First-principles data

DFT-r2SCAN run on ordered InP₀.₈₇₅As₀.₁₂₅ in Pmmm, orthorhombic finished: density of states within about 0.4 eV of the Fermi energy = 0.427 states/eV per atom
HISS run on ordered LaTe₀.₇₅S₀.₂₅ in R3̄m, rhombohedral finished: density of states within about 0.4 eV of the Fermi energy = 0.458 states/eV per atom
DFT-r2SCAN run on Pt₄LiCu₁₁ in Pmmm, orthorhombic, dopant pair: middle finished: density of states within about 0.4 eV of the Fermi energy = 0.419 states/eV per atom, pair association energy (negative favors association) = 0.086 eV
DFT (LDA) run on Sc3SiC in Pm-3m, In substituting for Si, 12.5% In finished: density of states within about 0.4 eV of the Fermi energy = 0.380 states/eV per atom
DFT-PBEsol run on Pt₂Ni₂Cu₂Al₉ in P3̄m1, trigonal, Ga_Al center (next to 6 Ni), 1-in-27 replacement finished: density of states within about 0.4 eV of the Fermi energy = 0.214 states/eV per atom
AM05 run on TiV₃O₈ in C222, orthorhombic finished: density of states within about 0.4 eV of the Fermi energy = 0.554 states/eV per atom, spin polarization around the Fermi energy = 88.34 %, largest on-site spin moment = 1.009 μ_B
DFT-PBEsol run on Pt2NiCu9 in P-3m1 finished: density of states within about 0.4 eV of the Fermi energy = 0.601 states/eV per atom, G_VRH = 60.70 GPa, polycrystalline Young's modulus (Hill) = 164.8 GPa, elastic stiffness coefficient c11 = 300.9 GPa, elastic stiffness coefficient c12 = 149.7 GPa, elastic stiffness coefficient c13 = 131.2 GPa
DFT-HSE06 run on Cu₂Cr₃TaS₈ in P2/m, monoclinic (remark: not the ground state) finished: density of states within about 0.4 eV of the Fermi energy = 0.022 states/eV per atom, spin polarization around the Fermi energy = -1.02 %, largest on-site spin moment = 2.882 μ_B
DFT (LDA) run on Ge6Si5C3 in Cm, neutral C-on-Ge antisite (site 3 of 6), 28-atom cell finished: density of states within about 0.4 eV of the Fermi energy = 0.076 states/eV per atom
SCAN+rVV10 run on Hf₈C₃N₂ in C2/m, monoclinic, V_Hf⁰ center (next to 2 C and 1 N), calculated in a cell of 26 atoms finished: density of states within about 0.4 eV of the Fermi energy = 0.367 states/eV per atom
r²SCAN+SOC run on Ba₃Cu₃Si₂ in R3̄m, rhombohedral finished: density of states within about 0.4 eV of the Fermi energy = 0.377 states/eV per atom
DFT-r2SCAN run on In₆NPSb₄ in Pmm2, orthorhombic, Ge_Sb center (site 1 of 2), 1-in-8 replacement finished: density of states within about 0.4 eV of the Fermi energy = 0.172 states/eV per atom